Calculated properties

At the PBE level, a (010)-cut slab of Pt₂LaGeSi (thickness ≈ 11 Å, indexed as {100} in the underlying tetragonal cell, Lu substituted for the outermost La) shows a work function of 4.40 eV. According to PET-MAD-S 1.6 (machine-learned potential), VTiGeSi₃ in C2 has a ΔHf of -0.40 eV/atom. At the PBEsol level, NiCoGeSi in Pmn2₁ shows an average volume per atom of 12.3 Å3/atom. According to revPBE, the (11-20) surface of theta-TaN in P-6m2 (10.2 Å film) (remark: doubtful: it includes the strain energy of another functional's geometry) has a surface energy per unit area of 2.93 J/m².